First-principles data

- WReSe4 (#8), two-dimensional (2D) nanosheet, 2L: PBE+D3(BJ) computed band gap 0.00 eV
- Mg4ZnO5 (C2/m), (100) surface, 12.9 Å film: r2SCAN E_vac − E_CBM 3.85 eV
- TiPt2Se6 (P-3m1), neutral Ti vacancy, 36-atom cell: PBE+D3(BJ) average outward relaxation of the first-neighbor shell around the defect -0.017 Å, maximum host-atom displacement 0.143 Å
- CrTiCN (P4/mmm): PBE (remark: not the ground state) net magnetization 0.56 μB/atom